tetragonal Sr₂Zn₃Ga₄Si (space group P4̄m2, tetragonal), neutral gallium vacancy (VGa) (site 1 of 3), 30-atom supercell, referenced to the pure elements / DFT-r2SCAN / formation energy E_f 1.22 eV
Sr2Pt6BP (space group R-3m), neutral Sr vacancy, 30-atom cell, from the pure elements / DFT-HSE06 (remark: doubtful: it includes the strain energy of another functional's geometry) / formation energy E_f 3.96 eV
B8 AlP, neutral phosphorus vacancy (VP), P-rich limit, 48-atom supercell / DFT-PBEsol / formation energy E_f 1.90 eV
rhombohedral CrSb₃S₈ (space group R3̄m, rhombohedral), neutral chromium-on-antimony antisite defect (CrSb), 24-atom supercell, referenced to the pure elements / rVV10 / formation energy E_f -1.17 eV
rhombohedral Na₃HgF₆ (space group R3, rhombohedral), neutral sodium vacancy (VNa) (site 2 of 3), 30-atom supercell, referenced to the pure elements / DFT-r2SCAN (remark: doubtful) / formation energy E_f 6.38 eV
TaW3S7Te (space group P1), neutral S vacancy (site 5 of 7), 24-atom cell, from the pure elements / r2SCAN+D3(BJ) / formation energy E_f 3.63 eV
trigonal Zr₂Sn₃S₅Se₅ (space group P3m1, trigonal), neutral zirconium vacancy (VZr) (next to 3 S and 3 Se), 45-atom supercell, referenced to the pure elements / r2SCAN+D3(BJ) / formation energy E_f 7.29 eV
hexagonal HfAuZn₄ (space group P6/mmm, hexagonal), neutral gold vacancy (VAu), 36-atom supercell, referenced to the pure elements / r2SCAN+SOC / formation energy E_f 1.78 eV
Ta4Nb3VC8 (space group P2/m), neutral V-on-Nb antisite (site 1 of 2), 32-atom cell, from the pure elements / PET-OMAD-S (machine-learned potential) / formation energy E_f 0.56 eV
cubic RhF₃ (space group Fd3̄m, cubic), neutral rhodium vacancy (VRh), F-rich limit, 32-atom supercell / DFT-r2SCAN / formation energy E_f -2.15 eV
monoclinic BiTeO₄ (space group Cc, monoclinic), neutral bismuth-on-tellurium antisite defect (BiTe) (6-fold site), 24-atom supercell, referenced to the pure elements / DFT-PBEsol / formation energy E_f 2.33 eV
triclinic Sn₅Ge₂Si₅ (space group P1, triclinic), neutral silicon vacancy (VSi) (next to 2 Ge, 1 Si and 1 Sn), 24-atom supercell, referenced to the pure elements / DFT-PBEsol (remark: doubtful) / formation energy E_f 0.96 eV
InGa3AlP5 (space group P1), neutral In vacancy, 40-atom cell, from the pure elements / DFT-r2SCAN / formation energy E_f 4.37 eV
CdZn7SeTe7 (space group Pm), neutral Te vacancy (site 1 of 7), 32-atom cell, from the pure elements / DFT-r2SCAN / formation energy E_f 3.75 eV
La6SnO12 (space group R-3), neutral La interstitial, 38-atom cell, from the pure elements / DFT-PBEsol / formation energy E_f -7.52 eV
tetragonal Mg₂Pt₉Sn (space group P4/mmm, tetragonal), neutral platinum vacancy (VPt) (site 1 of 4), 24-atom supercell, referenced to the pure elements / DFT-HSE06 (remark: doubtful: it includes the strain energy of another functional's geometry) / formation energy E_f 1.20 eV
NbAuAl (space group I4mm), neutral Al vacancy, 27-atom cell, from the pure elements / r2SCAN+SOC / formation energy E_f 1.73 eV
In3NPSb (space group Cm), neutral Sb-on-P antisite (site 2 of 2), 36-atom cell, from the pure elements / PET-OMat-S (machine-learned potential) / formation energy E_f 0.87 eV
W2OF8 (space group C2/m), neutral F vacancy (site 3 of 3), 33-atom cell, from the pure elements / r2SCAN+rVV10 / formation energy E_f 4.99 eV
Mg2SeTe (space group R3m), neutral Se vacancy, 52-atom cell, from the pure elements / DFT-HSE06 / formation energy E_f 4.49 eV
hexagonal Ba₃CaGa₃ (space group P6₃/mmc, hexagonal), neutral calcium vacancy (VCa), 42-atom supercell, referenced to the pure elements / rev-vdW-DF2 (remark: doubtful: it includes the strain energy of another functional's geometry) / formation energy E_f 0.64 eV
rhombohedral ordered In₀.₆₂₅Al₀.₃₇₅P₀.₈₇₅As₀.₁₂₅ (space group R3m, rhombohedral), neutral indium vacancy (VIn) (site 2 of 5), 64-atom supercell, referenced to the pure elements / r2SCAN+D3(BJ)-ATM / formation energy E_f 4.51 eV
rhombohedral Y₈CGe₃Te₄ (space group R3̄m, rhombohedral), neutral yttrium self-interstitial (Yᵢ), 32-atom supercell, referenced to the pure elements / DFT-PBEsol (remark: doubtful) / formation energy E_f 2.22 eV
monoclinic ordered Cd₁.₅Zn₀.₅SnO₄ (space group Pm, monoclinic), neutral zinc-on-tin antisite defect (ZnSn) (site 2 of 2), 28-atom supercell, referenced to the pure elements / DFT-r2SCAN / formation energy E_f 4.58 eV
tetragonal Na₂HgSe₂ (space group I4/mmm, tetragonal), neutral mercury-on-selenium antisite defect (HgSe), 25-atom supercell, referenced to the pure elements / DFT-HSE06 (remark: doubtful: it includes the strain energy of another functional's geometry) / formation energy E_f 1.75 eV
tetragonal TiCrN (space group P4/nmm, tetragonal), neutral nitrogen vacancy (VN), 24-atom supercell, referenced to the pure elements / DFT-r2SCAN / formation energy E_f 3.36 eV
orthorhombic ordered In₀.₂₅Al₀.₇₅P₀.₇₅As₀.₂₅ (space group Pmm2, orthorhombic), neutral phosphorus-on-arsenic antisite defect (PAs), 64-atom supercell, referenced to the pure elements / DFT-r2SCAN / formation energy E_f -0.21 eV
cubic NbIrNi₄ (space group F4̄3m, cubic), neutral iridium-on-niobium antisite defect (IrNb), 24-atom supercell, referenced to the pure elements / DFT-r2SCAN (remark: doubtful: it includes the strain energy of another functional's geometry) / formation energy E_f 2.04 eV
SrAu2Ga2 (space group P4/nmm), neutral C interstitial, 30-atom cell, from the pure elements / DFT-HSE06 (remark: doubtful: it includes the strain energy of another functional's geometry) / formation energy E_f 3.00 eV
cubic Sc₆Sn₂N (space group Fm3̄m, cubic), neutral tin self-interstitial (Snᵢ), 36-atom supercell, referenced to the pure elements / r2SCAN-L (remark: doubtful: it includes the strain energy of another functional's geometry) / formation energy E_f 2.63 eV
orthorhombic Y₃Co₂Al₉ (space group Immm, orthorhombic), neutral carbon interstitial (Cᵢ), 28-atom supercell, referenced to the pure elements / DFT (LDA) (remark: doubtful: it includes the strain energy of another functional's geometry) / formation energy E_f -0.15 eV
Ti2WAl (space group P4/mmm), neutral Al vacancy, 32-atom cell, from the pure elements / DFT-HSE06 (remark: doubtful: it includes the strain energy of another functional's geometry) / formation energy E_f 3.46 eV